Simulation summary

## first-order saddle point on the gas-phase protolysis pathway from SiHF2CH3 + HF to SiHF3 + CH4, singlet path
ωB97X-D3(BJ) results
Si···C separation in the bond undergoing cleavage: 2.06 Å
bond order (Mayer) of the Si–C bond undergoing cleavage: 0.72
H···F separation in the bond undergoing cleavage: 1.22 Å
bond order (Mayer) of the H–F bond undergoing cleavage: 0.36
length of the forming Si–F bond: 1.90 Å
Mayer bond order of the incipient Si···F bond: 0.58

## gas-phase ligand exchange SiH(CH3)3 + Si(CH3)3(N(CH3)2) → SiH(CH3)2(N(CH3)2) + Si(CH3)4
ωB97X-D3(BJ) results
internuclear separation of the reacting Si–C bond in the first reactant: 1.87 Å
first-reactant Mayer bond order for the Si–C bond that undergoes reaction: 1.11
atomic charge of Si in the first reactant from Hirshfeld population analysis: 0.36 e
internuclear distance of the reacting Si–N bond in the second reactant: 1.74 Å
Mayer bond order (MBO) of the reactive Si–N bond in the second reactant: 1.07
q_Hirshfeld(Si) in reactant 2: 0.41 e

## the transition state of the gas-phase ligand exchange Ni(CH2CHCH2)Cp + SiH2I2 → NiCpI + SiH2ICH2CHCH2, triplet path
ωB97X-D3(BJ) results
length of the forming Si–C bond: 2.44 Å
Mayer bond order of the incipient Si···C bond: 0.42

## second transition state in the aqueous cleavage of the Si-C bond of SiF3-CF3 (a cluster model of a low-k film, as made or after a plasma) by HF, 3 further explicit waters, etchant at 1 mol/L, associative path; at this point: Si-O forms, Si-C breaks and H transfer
B3LYP-D4/C-PCM results
Si–C distance to the leaving group: 2.765 Å
imag. freq. (abs. value): 184 cm-1

## transition state of the gas-phase silylation Ni(CH2CHCH2)Cp + Si2Cl6 → Ni(SiCl3)Cp + SiCl3CH2CHCH2, triplet path
ωB97X-D3(BJ) results
length of the forming Si–C bond: 1.89 Å
Mayer bond order of the incipient Si···C bond: 1.03

## activated complex of the insertion SiH(CH3)3(g) + SiHCl(g) → CH3SiH(CH3)SiHClCH3(g), singlet path
ωB97X-D3(BJ) results
Si···C separation in the bond undergoing cleavage: 2.19 Å
bond order (Mayer) of the Si–C bond undergoing cleavage: 0.52
Si–Si bond-forming distance: 2.39 Å
Mayer bond order of the forming Si-Si bond: 0.75
length of the forming Si–C bond: 2.17 Å
Mayer bond order of the incipient Si···C bond: 0.64

## gas-phase protonolysis Si(CH3)2(N(CH3)2)(OCH3) + CH3OH → Si(CH3)(N(CH3)2)(OCH3)2 + CH4
ωB97X-D3(BJ) results
internuclear separation of the reacting Si–C bond in the first reactant: 1.87 Å
first-reactant Mayer bond order for the Si–C bond that undergoes reaction: 1.13
atomic charge of Si in the first reactant from Hirshfeld population analysis: 0.45 e
internuclear distance of the reacting H–O bond in the second reactant: 0.96 Å
Mayer bond order (MBO) of the reactive H–O bond in the second reactant: 0.98

## gas-phase ligand-exchange reaction SiH(CH3)3 + GeH4 → SiH2(CH3)2 + GeH3CH3
ωB97X-D3(BJ) results
internuclear separation of the reacting Si–C bond in the first reactant: 1.87 Å
first-reactant Mayer bond order for the Si–C bond that undergoes reaction: 1.11
atomic charge of Si in the first reactant from Hirshfeld population analysis: 0.36 e
internuclear distance of the reacting Ge–H bond in the second reactant: 1.53 Å
Mayer bond order (MBO) of the reactive Ge–H bond in the second reactant: 0.96
q_Hirshfeld(Ge) in reactant 2: 0.24 e

## gas-phase ligand-exchange reaction SiCl2(CH2CH3)2 + Zn(C2H5)2 → SiCl(CH2CH3)3 + Zn(C2H5)Cl
ωB97X-D3(BJ) results
Si-C bond length in the first product (bond formed by the reaction): 1.87 Å
MBO of the newly formed Si–C bond in product 1: 1.10
q_Hirshfeld(Si) in product 1: 0.37 e
Zn-Cl bond length in the second product (bond formed by the reaction): 2.11 Å
second-product Mayer bond order for the newly created Zn–Cl bond: 1.02
net charge on Zn in the second product from Hirshfeld population analysis: 0.50 e

## product complex of the gas-phase reaction Hf(N(CH3)2)3Cp + SiH(NH2)3 → HfH(N(CH3)2)3 + Si(NH2)3(cyclo[CHCHCHCHCH]), singlet; second reactant: a molecular model of a hydride on nitride; surface modeled: silicon nitride
ωB97X-D3(BJ) results
Si-C internuclear distance for the bond formed in going from reactants to products: 2.01 Å
MBO of the Si–C bond that forms in the reaction: 0.84

## activated complex of the insertion Si(CH3)4(g) + SiHCl(g) → CH3SiHClSi(CH3)2CH3(g), singlet path
ωB97X-D3(BJ) results
Si···C separation in the bond undergoing cleavage: 2.19 Å
bond order (Mayer) of the Si–C bond undergoing cleavage: 0.53
Si–Si bond-forming distance: 2.42 Å
Mayer bond order of the forming Si-Si bond: 0.69
length of the forming Si–C bond: 2.17 Å
Mayer bond order of the incipient Si···C bond: 0.64

## the second transition state in the aqueous cleavage of the Si-C bond of Si(OH)3-CH2F (a cluster model of a low-k film, as made or after a plasma) by F⁻, 3 further explicit waters, etchant at 1 mol/L, associative path; at this point: Si-C breaks and H transfer
B3LYP-D4/C-PCM results
Si–C distance to the leaving group: 2.772 Å
imag. freq. (abs. value): 395 cm-1

## transition state of the gas-phase reaction CoCp(CO)2 + SiF(OSiH3)3 → CoF(CO)2 + Si(OSiH3)3(cyclo[CHCHCHCHCH]), triplet path, step 2 of 2; second reactant: a molecular model of a fluoride; surface modeled: silica
ωB97X-D3(BJ) results
remark: another of the model's groups binds in the highest saddle, which may lie too low
Si-C internuclear distance for the bond formed in going from reactants to products: 1.89 Å
MBO of the Si–C bond that forms in the reaction: 0.97

## second intermediate in the aqueous oxidation of the Si-C bond of SiF3-CH2SiH3 (a cluster model of SiC or SiCO) by HO2⁻, 3 further explicit waters, etchant at 1 mol/L, multistep oxidation; at this point: adduct
B3LYP-D4/C-PCM results
Si–C distance to the leaving group: 1.910 Å

## transition state of the gas-phase ligand exchange Ni(CH2CHCH2)Cp + SiF4 → NiCpF + SiF3CH2CHCH2, singlet path, step 2 of 2
ωB97X-D3(BJ) results
remark: spin-contaminated
Si-C internuclear distance for the bond formed in going from reactants to products: 1.85 Å
MBO of the Si–C bond that forms in the reaction: 1.08

## the gas-phase ligand exchange SiH2(CH3)2 + AlH3 → SiH3CH3 + AlH2(CH3)
ωB97X-D3(BJ) results
internuclear separation of the reacting Si–C bond in the first reactant: 1.87 Å
first-reactant Mayer bond order for the Si–C bond that undergoes reaction: 1.10
atomic charge of Si in the first reactant from Hirshfeld population analysis: 0.34 e
internuclear distance of the reacting Al–H bond in the second reactant: 1.59 Å
Mayer bond order (MBO) of the reactive Al–H bond in the second reactant: 0.95
q_Hirshfeld(Al) in reactant 2: 0.49 e

## second intermediate in the aqueous cleavage of the Si-C bond of Si(OH)3-CH3 (a cluster model of a low-k organosilicate) by acid hydrolysis with H3O⁺, 1 further explicit water, etchant at 1 mol/L, dissociative path; at this point: with the bond broken and nothing in its place
B3LYP-D4/C-PCM results
Si–C distance to the leaving group: 3.043 Å